Computed values

crystal; space group; system; method; remark; result
Co3IrSi8; Cmmm; -; SevenNet-l3i5 (machine-learned potential); -; lowest zone-center optical phonon frequency (negative if imaginary) 36.36 1/cm
HfTi2Si2; No. 139; -2.4% (110) biaxial strain; GGA-PBE; -; "density of states within about 0.2 eV of the Fermi energy 0.691 states/eV per atom; elastic strain energy 18.06 meV per atom; mean in-plane stress σ∥ (positive = tensile) -7.358 GPa"
MgZn3Cr8O16; Cm; -; r²SCAN; -; magnetization M 0.00 μ_B/atom
CoCuAl2; P4/mmm; -; GGA-PBEsol; -; formation energy -0.43 eV atom⁻¹
Sr2TiRuO6; No. 123; -; r²SCAN; -; "lattice parameter a 3.922 angstrom; c lattice constant 7.866 angstrom; density ρ 5.766 g/cm^3; average nearest-neighbor distance 2.114 angstrom; shortest O–X distance (X in the first shell) 1.940 angstrom; distance from O to its farthest first-shell neighbor 1.994 angstrom"
MnZrO3; No. 161; -; r²SCAN; doubtful; directionally averaged hole effective mass (harmonic mean) 6.050 m_e
barium carbonate; No. 155; -; HSE06@PBE; -; calculated band gap 6.06 eV
LuYO3; No. 156; -; GGA-PBE; -; Debye temperature (elastic) 328.0 K
Cd3In2SnO8; No. 8; -; SevenNet-l3i5+D3(BJ) (machine-learned potential); -; K0 121 GPa
GeSiS4; I-4; -; GGA-PBEsol; -; calculated band gap 2.28 eV
Ge3Si2C7; No. 8; -; GGA-PBE; -; calculated band gap 0.00 eV
HfWN2; No. 123; -; SevenNet-l3i5 (machine-learned potential); -; formation energy -0.84 eV atom⁻¹